DFT results

[r²SCAN ΔSCF on r²SCAN+rVV10 geometries] β-Si3N4(0001) with 6.0 NH2 and 6.0 NH per nm², surface N atom (bonded to 2 H, and to C of the adsorbate; donating an H bond to N; 0.8 Å above the adsorbate-free surface's top heavy atom) beside reacted CO (turned into CH2NO (with NH2 from the slab, on Si)), coverage 0.67 per nm² (remark: its lab check passed, but had no case like this; other products may be lower): core-level N 1s binding energy (from the vacuum level of the adsorbate-free surface, calibrated to one measured line) = 403.50 eV, core-level N 1s binding-energy shift (relative to the substrate's own line) = 3.08 eV, initial-state part of the N 1s shift (relative to the substrate's own line) = 2.07 eV, final-state (screening) part of the N 1s shift (relative to the substrate's own line) = 1.01 eV
[HSE06 ΔSCF on r²SCAN+rVV10 geometries] amorphous SiO2 with 4.1 OH per nm², N atom (in C10H31N5Ta; bonded to H, 2 C and Ta) of reacted Ta(NMe2)5 (turned into C10H31N5Ta (with H from the slab, on O)), coverage 0.69 per nm² (remark: its lab check passed, but had no case like this; one small patch, and a learned potential made the glass; the surface is metastable, as it has a lower form; other products may be lower): core-level N 1s binding energy (from the vacuum level of the adsorbate-free surface, calibrated to one measured line) = 405.02 eV
[r²SCAN ΔSCF on r²SCAN+rVV10 geometries] Si0.5Ge0.5(100)-(2×1), with one H on each dimer atom, N atom (in C5H9N2, which has no bond to the surface; bonded to 3 C; one of 2 alike) of reacted 1,3-dimethylimidazol-2-ylidene (turned into C5H9N2 (with H from the slab, with no bond to the surface)), coverage 0.82 per nm² (remark: one random arrangement of the alloy; other products may be lower; a charge-transfer final state, so the main line may lie higher): core-level N 1s binding energy (from the vacuum level of the adsorbate-free surface, calibrated to one measured line) = 404.91 eV
[HSE06 ΔSCF on r²SCAN+rVV10 geometries] hydroxylated monoclinic ZrO2(-111) surface (4.5 bridging OH/nm²), N atom (in C6H18N3O3Zr; bonded to 2 C and Zr, and to Zr of the surface; one of 2 alike) of the adsorbed product of the step O-Zr(NMe2)3* + O3 → O-Zr(NMe2)2(NMeCH2-OOOH)* (earlier: Zr(NMe2)4 binds at O-H and loses NMe2 as HNMe2), θ = 0.75 nm⁻² (remark: its lab check passed, but had no case like this; the product may have lower forms): core-level N 1s binding energy (from the vacuum level of the adsorbate-free surface, calibrated to one measured line) = 402.88 eV
[r²SCAN ΔSCF on r²SCAN+rVV10 geometries] bare (110) face of NiAl, N atom (bonded to 2 C and Sn, and to Al of the surface; N-C 1.47 Å, N-Sn 2.45 Å, N-surface Al 1.98 Å; one of 2 alike) of intact adsorbed Sn(NMe2)4, θ = 1.08 nm⁻² (remark: its lab check passed, but had no case like this; partly dissociated, with a bond stretched by over 18%): core-level N 1s binding energy (from the Fermi level, calibrated to one measured line) = 397.89 eV
[RPBE ΔSCF on r²SCAN+rVV10 geometries] clean Ru(0001), N atom (in C4H12N2Si; bonded to 2 C and Si, and to Ru of the surface) of reacted SiH2(NMe2)2 (split into C4H13N2Si (on Ru) and H (on Ru)), θ = 0.99 nm⁻² (remark: its lab check passed, but had no case like this; other products may be lower): core-level N 1s binding energy (from the Fermi level, calibrated to one measured line) = 398.91 eV
[PBEsol ΔSCF on r²SCAN+rVV10 geometries] bare (10-10) face of AlN, surface N atom (bonded to 4 Al; 0.8 Å below the surface's top heavy atom; one of 6 alike) (remark: its lab check passed, but had no case like this): core-level N 1s binding energy (from the vacuum level, calibrated to one measured line) = 401.90 eV, core-level N 1s binding-energy shift (relative to the substrate's own line) = 0.55 eV
[r²SCAN ΔSCF on r²SCAN+rVV10 geometries] Mo(110) with half a monolayer of O adsorbed at three-fold hollows in a (2×1) pattern, N atom (in C2H6N; bonded to 2 C, and to 2 Mo of the surface) of the adsorbed product of the step SiMe3(NMe2) → SiMe3* + NMe2*, θ = 0.89 nm⁻² (remark: its lab check passed, but had no case like this; the product may have lower forms): core-level N 1s binding energy (from the Fermi level, calibrated to one measured line) = 398.20 eV
[LAK ΔSCF on r²SCAN geometries] amorphous ZrO2 between TiN(001) electrodes with 5.2 more O per nm², N atom (bonded to 5 Ti at 1.98 to 2.44 Å; 2.7 Å from the defect's centre; in the electrode's outer plane) at interstitial O (1.9 Å into the amorphous ZrO2 from the electrode's outer plane) in a stack (remark: atoms' shifts narrowly missed their lab check; one small model of the interface; includes a wider rearrangement of the stack): core-level N 1s binding energy (from the Fermi level, calibrated to one measured line) = 395.96 eV, core-level N 1s binding-energy shift (relative to the mean line inside the electrode without the defect) = -1.26 eV
[HSE06 ΔSCF] nitrided SiO2 on (110) silicon, N atom (bonded to 3 Si at 1.72 to 1.75 Å; 0.0 Å from the defect's centre; 0.2 Å into the Si from the interface) at an N dangling bond (backed by two Si) (charge 0; spin moment 1 μB; 0.2 Å into the Si from the interface) in a stack (remark: atoms' shifts narrowly missed their lab check; one small model of the interface; the mean of any spin-split line; the defect has rebonded away from its first site): core-level N 1s binding energy (from the valence band maximum of Si, calibrated to one measured line) = 396.90 eV
[HSE06 ΔSCF on r²SCAN+rVV10 geometries] bare amorphous InGaZnO4, N atom (bonded to 2 C and Zr, and to In of the surface) of intact adsorbed Zr(NMe2)4, coverage 0.86 per nm² (remark: its lab check passed, but had no case like this; one small patch, and a learned potential made the glass; partly dissociated, with a bond stretched by over 18%): core-level N 1s binding energy (from the vacuum level of the adsorbate-free surface, calibrated to one measured line) = 403.94 eV
[HSE06 ΔSCF on r²SCAN+rVV10 geometries] amorphous HfO2 surface with OH at an areal density of 6.7 nm⁻², N atom (bonded to 2 C and Hf) of intact adsorbed HfCp(NMe2)3, θ = 0.84 nm⁻² (remark: its lab check passed, but had no case like this; one small patch, and a learned potential made the glass; at best metastable, as a reacted form is lower; a bond of the surface opens): core-level N 1s binding energy (from the vacuum level of the adsorbate-free surface, calibrated to one measured line) = 402.26 eV
[HSE06 ΔSCF on r²SCAN+rVV10 geometries] Si(100)-(2×1) slab with one NH2 at the same end of every dimer in a row and one H at the opposite end, surface N atom (bonded to 2 H and Si, and to Al of the adsorbate; donating an H bond to N; 0.1 Å below the adsorbate-free surface's top heavy atom) beside intact adsorbed AlMe2Cl, θ = 0.85 nm⁻² (remark: its lab check passed, but had no case like this): core-level N 1s binding energy (from the vacuum level of the adsorbate-free surface, calibrated to one measured line) = 403.49 eV
[r²SCAN ΔSCF on r²SCAN+rVV10 geometries] bare cubic TaN(100), distorted, N atom (bonded to 2 H, and to 2 Ta of the surface) of intact adsorbed NH2, coverage 0.65 per nm² (remark: its lab check passed, but had no case like this; the thin slab distorts; the surface is metastable, as it has a lower form; the slab is probably too thin, so it may be 0.4 eV off): core-level N 1s binding energy (from the Fermi level, calibrated to one measured line) = 398.60 eV, core-level N 1s binding-energy shift (relative to the substrate's own line) = 0.18 eV, initial-state part of the N 1s shift (relative to the substrate's own line) = -1.16 eV, final-state (screening) part of the N 1s shift (relative to the substrate's own line) = 1.34 eV
[r²SCAN ΔSCF] junction of amorphous HfO2 and amorphous SiO2 between TiN(001) slabs with its oxygen content raised by 1.7 atoms per square nanometer, N atom (bonded to 6 Ti at 2.11 to 2.16 Å; 4.2 Å into the electrode from the electrode's outer plane against the amorphous HfO2) in a stack (remark: atoms' shifts narrowly missed their lab check; one small model of the interface): core-level N 1s binding energy (from the Fermi level, calibrated to one measured line) = 397.18 eV, core-level N 1s binding-energy shift (relative to the mean line inside the electrode) = 0.00 eV
[HSE06 ΔSCF on r²SCAN+rVV10 geometries] amorphous Al2O3 with 7.2 OH per nm², N atom (in C8H25MoN4; bonded to H, 2 C and Mo; donating an H bond to O) of reacted Mo(NMe2)4 (turned into C8H25MoN4 (with H from the slab, on O)), coverage 0.90 per nm² (remark: its lab check passed, but had no case like this; one small patch, and a learned potential made the glass; the surface is metastable, as it has a lower form; other products may be lower): core-level N 1s binding energy (from the vacuum level of the adsorbate-free surface, calibrated to one measured line) = 405.05 eV
[PBEsol ΔSCF on r²SCAN+rVV10 geometries] OH-terminated β-Ga2O3(010) with 5.8 terminal and 5.8 bridging hydroxyls per nm², N atom (in C6H18HfN3; bonded to 2 C and Hf, and to Ga of the surface) of the adsorbed product of the step O-H* + Hf(NMe2)4 → O-Hf(NMe2)3* + HNMe2, θ = 0.73 nm⁻² (remark: its lab check passed, but had no case like this; the product may have lower forms): core-level N 1s binding energy (from the vacuum level of the adsorbate-free surface, calibrated to one measured line) = 402.83 eV
[HSE06 ΔSCF on r²SCAN+rVV10 geometries] hydroxylated (0001) slab of wurtzite ZnO (bridging OH: 5.6 nm⁻²), N atom (in C6H18N3Sn; bonded to 2 C and Sn) of the adsorbed product of the step O-H* + Sn(NMe2)4 → O-Sn(NMe2)3* + HNMe2, θ = 0.92 nm⁻² (remark: its lab check passed, but had no case like this; the slab has an unscreened polarization field; the slab's own field lowers the top's lines by roughly 0.2 eV against the substrate's; the product may have lower forms): core-level N 1s binding energy (from the vacuum level of the adsorbate-free surface, calibrated to one measured line) = 401.13 eV
[r²SCAN ΔSCF on r²SCAN+rVV10 geometries] 4H-SiC(0001) with a monolayer of OH (one on each top Si site), N atom (in C8H26N4Zr; bonded to H, 2 C and Zr; donating an H bond to O; one of 2 alike) of reacted Zr(NMe2)4 (turned into C8H26N4Zr (with H2 from the slab, on O)), θ = 1.02 nm⁻² (remark: its lab check passed, but had no case like this; an idealized termination; other products may be lower): core-level N 1s binding energy (from the vacuum level of the adsorbate-free surface, calibrated to one measured line) = 403.83 eV
[RPBE ΔSCF on r²SCAN+rVV10 geometries] adsorbate-free (111) surface of CoSi2 with Si/Co/Si as its top three atomic layers, N atom (bonded to 2 C and Ti, and to Si of the surface; one of 3 alike) of intact adsorbed Ti(NMe2)4, θ = 0.91 nm⁻² (remark: its lab check passed, but had no case like this): core-level N 1s binding energy (from the Fermi level, calibrated to one measured line) = 398.91 eV
[LAK ΔSCF on r²SCAN geometries] orthorhombic Hf0.5Zr0.5O2 between TiN(111) electrodes with 5.6 more O per nm², mean line of the regular N atoms inside the electrode in a stack (remark: one small model of the interface; the oxide has a head-to-head domain wall): core-level N 1s binding energy (from the Fermi level, calibrated to one measured line) = 396.90 eV
[r²SCAN ΔSCF on r²SCAN+rVV10 geometries] bare (100) face of TiN, N atom (bonded to 2 C and Zr) of intact adsorbed Zr(NMe2)4, θ = 0.86 nm⁻² (remark: its lab check passed, but had no case like this; the hole is probably overscreened in this small cell; a charge-transfer final state, so the main line may lie higher): core-level N 1s binding energy (from the Fermi level, calibrated to one measured line) = 398.69 eV, core-level N 1s binding-energy shift (relative to the substrate's own line) = 1.47 eV, final-state (screening) part of the N 1s shift (relative to the substrate's own line) = 1.51 eV
[PBEsol ΔSCF on r²SCAN geometries] TiN(111)/amorphous HfO2/TiN(111) with an excess of 5.2 O atoms nm⁻², mean line of the regular N atoms inside the electrode in a stack (remark: one small model of the interface; the stack has a lower, rebuilt form): core-level N 1s binding energy (from the Fermi level, calibrated to one measured line) = 397.32 eV
[RPBE ΔSCF on r²SCAN+rVV10 geometries] pristine (010) facet of Pnma NiSi (smallest lattice constant b), N atom (bonded to 2 Si and 2 Ni of the surface) of adsorbed atomic N, θ = 0.89 nm⁻² (remark: its lab check passed, but had no case like this; the thin slab distorts; the surface is metastable, as it has a lower form): core-level N 1s binding energy (from the Fermi level, calibrated to one measured line) = 396.67 eV